DFT results

Q: What does hybrid DFT (HSE06) give for an O vacancy near the interface of amorphous La2O3 on amorphous HfO2 (4.3 Å into the amorphous HfO2 from interface 1, at a site bonded to 3 Hf, Fermi level at the VBM of amorphous La2O3, against O2 molecules) (remark: one site in one model; not checked against measurements)?
A: The E_form(q = +1) is 3.50 eV and the E_form(q = 0) is 6.65 eV.

Task: estimate the hybrid DFT (HSE06) result for Cl on O's site in amorphous InGaZnO4 of low density (5.24 g/cm³) (at an O site originally bonded to Ga at 1.86 Å, Ga at 1.90 Å, Zn at 2.03 Å, Zn at 2.27 Å, Fermi level at the conduction band minimum, against ½Cl2 and ½O2) (remark: a learned potential made the glass; not checked against measurements; one site in one model; it settled at another place or with other bonds; includes a lasting rearrangement of the glass).
Answer: E_form, charge state +1 1.63 eV

Task: estimate the DFT (r2SCAN) result for N on O's site in amorphous In-Ga oxide (In:Ga = 1:5) (at an O site originally bonded to Ga at 1.86 Å, Ga at 1.89 Å, In at 2.08 Å, Fermi level at the conduction band minimum, against ½N2 and ½O2) (remark: a learned potential made the glass; not checked against measurements, and a related check on crystals missed; one site in one model; includes a lasting rearrangement of the glass).
Answer: E_form, charge state +1 6.34 eV

Task: estimate the HISS result for interstitial Ga near the interface of amorphous HfO2 on amorphous In3GaZn2O8 (0.0 Å into the amorphous In3GaZn2O8 from interface 2, bonded to 4 O at charge +3, bonded to 1 Ga + 3 O at charge +1, Fermi level at the VBM of amorphous In3GaZn2O8, against α-Ga) (remark: one site in one model; includes a wider rearrangement of the stack; not converged with the cell's size; a hybrid's energy for a metal is a doubtful reference; not checked against measurements).
Answer: E_form(q = +3) -8.87 eV, E_form(q = +2) -4.24 eV and E_form(q = +1) -1.51 eV